Within HSE06@PBE, La4Y2O9 (space group C2/m) (at 15 GPa) is found to have a computed energy gap of 5.42 eV.
In3GaAl2N6 (space group P3m1) (+0.5% biaxial strain in the (10-10) plane) was studied in HSE06@PBE, where its computed energy gap equals 1.17 eV.
hexagonal MnNiGe (space group P63/mmc) (+1.5% uniaxial strain along [1-100]) was studied in PBE, where its computed energy gap equals 0.00 eV.
SnSiO4 (space group C2221) (-1% biaxial strain in the (001) plane) was studied in B3LYP, where its computed energy gap equals 5.06 eV.
Within PBE, MoReS3Se (space group P3m1) (+3% biaxial strain in the (0001) plane) is found to have a computed energy gap of 0.00 eV.
Within PBEsol0, Ba2LaNbO6 (space group C2/m) is found to have a computed energy gap of 5.29 eV.
Within PBEsol, GdScO3 (space group Pnma) is found to have a computed energy gap of 3.27 eV.
Within HSE06@PBE, ZrSSe (space group P-3m1) (on the lattice of SnSSe) is found to have a computed energy gap of 1.47 eV. When ZrSSe (P-3m1) is measured, the band gap is 1.46 eV (single crystal, n-type, approximate).
Within PBE, Cs4PbCTe (space group R3m) is found to have a computed energy gap of 1.08 eV.
Zr2GeSiO8 (space group I-4) was studied in GW (G0W0 from PBE), where its computed energy gap equals 5.82 eV.
YTiO3 (space group Pm-3m) was studied in PBE, where its computed energy gap equals 0.00 eV. Measurements on YTiO3 (Pnma) find a band gap of 1.0 eV (Mott gap, approximate).
Within PBE0@PBE, iridium(III) selenide (space group Pbcn) is found to have a computed energy gap of 1.49 eV.